[PBEsol on HSE06 geometries] zinc-blende Si0.5Ge0.5, Hg_Si, an ordered alloy, charge +1, spin 3/2, about Td symmetry, nucleus: Si with 4 Ge at 2.38 to 2.40 Å, 3.96 Å from the atom with the most spin, mean of 12 alike (remark: the ground state is unsure; probably depends on the cell's size; sensitive to the k-mesh): Voronoi spin population of the atom = 0.035 electrons
[DD-r²SCAN] α-quartz silica, nearest-neighbor Mg_Si–N_O pair, ground-state configuration in each charge state (remark: its two charges lie on unlike sites or axes; not checked against measurements): transition level ε(+1/0) measured from the VBM = 4.24 eV
[r²SCAN with semicore states] amorphous 3:2:1 indium-gallium-zinc oxide, O atom (bonded to 2 In and 1 Ga at 1.82 to 2.16 Å), pristine, quenched model 6 (remark: such values missed their lab check; a learned potential made the glass): ¹⁷O quadrupolar coupling constant C_Q = 4.75 MHz
[RPBE + harmonic transition-state theory on rescaled rev-vdW-DF2 geometries and vibrations] inward diffusion of H at the Si/Ti-terminated C54-TiSi2(131) surface, axes a < b < c, 1.4 H atoms/nm², from its most stable site up to 2.15 Å deep to that 2.15 to 4.3 Å deep, no tunneling (remark: not checked against measurements): log₁₀(k/s⁻¹) at 200 °C = 9.8, log₁₀(k/s⁻¹) at 300 °C = 10.4, log₁₀(k/s⁻¹) at 400 °C = 10.9
[r²SCAN+rVV10] hydroxylated hexagonal La2O3(0001) at a coverage of 10.0 OH per nm², band of the O-H stretch of weakly hydrogen-bonded OH bonded to three La (the lower in wavenumber of 2 such; one mode per cell) at the reacting site after the step O-H* + HfCl4 → O-HfCl3* + HCl, cell area 1.2 nm² (remark: one of several forms of this termination; the product may have lower forms): average bond length for the stretching mode = 0.969 angstrom, Cartesian interatomic force constant along the bond = 46.6 eV/Å², hydrogen-bonding distance r(H···Cl) = 2.49 angstrom
[PBEsol on r²SCAN+rVV10 geometries] capacitor at V = 0 (film: wurtzite Zn0.67Mg0.33O (0001), both electrodes: TiC (111) with C termination), rock-salt TiC contacts strained to fit a film 8 cation layers thick, ordered alloy with the less common cation in zigzag chains, single polarization domain (remark: not checked against measurements; the electrode is strained by up to 6.1%; an electrode reconstructed; an interface reacted; a band edge may be pinned at the Fermi level): E_z in the film (+z along the out-of-plane polarization) = -6.0 MV/cm
[DD-PBE0 on HSE06 geometries] monoclinic hafnium oxide, nearest-neighbor Ta_Hf–Zr_Hf pair, charge -1, spin 1, about C1 symmetry, nucleus: Hf with 7 O at 2.06 to 2.24 Å, 4.04 Å from the atom with the most spin (remark: hardly checked against measurements for such a metal; the isotropic part lacks core polarization): A_iso(¹⁷⁷Hf) = 4.49 MHz, ¹⁷⁷Hf dipolar HFC A_dip (A∥ = A_iso + 2A_dip) = 0.36 MHz
[DFT-r2SCAN] cubic boron phosphide, K_i: Bader charge on K for defect charge state q = +1 = 0.61 e
[DD-RSH-CAM] ferroelectric lithium tantalate, Pt_i (remark: the guest may have taken a host atom's site): minimum Pt–O interatomic distance in charge state +6 = 1.94 angstrom, minimum Pt–O interatomic distance in charge state +5 = 1.95 angstrom, minimum Pt–O interatomic distance in charge state +4 = 1.98 angstrom, minimum Pt–O interatomic distance in charge state +2 = 2.05 angstrom
[r²SCAN+rVV10//rev-vdW-DF2] surface reaction SiH3Cl_ad → SiH3_ad + Cl_ad on Si-terminated Mo3Si(110) in the presence of 17.0 coadsorbed O per nm², surface cell area 1.35 nm² (remark: the same calculation in rev-vdW-DF2 missed its lab check on clean surfaces' barriers; the surface itself rearranges; the layer rearranges into a lower form than its reference; it may split as it lands; the layer has a lower arrangement that the search missed; the barrier may be too high, as the path starts above the reactants' lowest state; counts from the reactant's rearranged layer; the top may be too high, as its layer is in a higher form than the reactant's; the search may have missed a lower arrangement of the layer; may include a further rebuilding of the surface): barrier height from the adsorbed reactant to the transition state = 3.02 eV
[DFT-r2SCAN] tetragonal Ta (tantalum) (space group P4_2/mnm), S_i diffusion, S adjacent to 7 Ta at the highest saddle of the three-dimensional diffusion path, with host Ta shifted out of lattice positions (remark: rough, from a coarse k-mesh): relaxation volume = 17.3 Å³
[DD-PBE0 on HSE06 geometries] β-gallium oxide, nearest-neighbor Hf_Ga–V_Ga pair, charge 0, spin 1, on the Ga site with 4 O at a mean 1.84 Å and the Ga site with 4 O at a mean 1.84 Å, about C2h symmetry, nucleus: Ga with 4 O at 1.83 to 1.88 Å, 3.28 Å from the atom with the most spin, mean of 4 alike: nuclear quadrupole coupling constant (NQCC) of gallium-69 = 15.3 MHz, Voronoi spin population of the atom = -0.001 electrons
[DFT-HSE06] interstitial H near the interface of SiO2 on relaxed Si0.5Ge0.5(001), Si0.5Ge0.5, 8.6 Å from interface 1, bonding to Si: 2 at charge +1, 1 at charge -1 (remark: one site in one model; a metastable level; this method missed its lab check; includes rebonding): vertical charge transition level above the Si0.5Ge0.5 VBM (charge -1 → 0) = -0.16 eV, E_relax after vertical transition (-1 → 0) = 0.25 eV, 1D configuration coordinate offset ΔQ, charge states 0/-1 = 6.6 amu^½ Å
[DFT-r2SCAN] amorphous In-Ga-Zn oxide (In:Ga:Zn = 4:1:1), O atom (bonded to 4 In; 3.70 Å from the defect) at an O vacancy (charge +2; the missing O was bonded to 2 In and 1 Zn; nearest metals In at 2.3 Å, Zn at 2.4 Å, In at 2.6 Å, Zn at 2.9 Å and In at 3.1 Å) (remark: not checked against measurements; a learned potential made the glass; without the cell's charged background, about 0.2 eV higher per unit of positive charge; with the core hole its sign may differ): ΔE_B(O 1s, initial state) with respect to the pristine-film O average = 0.21 eV, O 1s BE shift (initial state only, same atom, defective minus pristine) = 0.05 eV
[optB86b-vdW on r²SCAN geometries] cubic TiC (titanium carbide) (space group Fm-3m), Ta_Ti (remark: not checked against measurements): Ta impurity formation energy, referenced to bulk Ta and bulk Ti = -0.04 eV
[r²SCAN+rVV10] BCl3-adsorbed fluorinated α-Al2O3(1-102) slab with 8.2 terminal and 8.2 bridging F per nm², molecular adsorbate, areal density 0.82 nm⁻² (remark: the surface is metastable, as it has a lower form; a bond of the surface opens): Bader net charge on the adsorbed molecule or its fragments = 0.08 e, vacuum level shift upon adsorption = -1.97 eV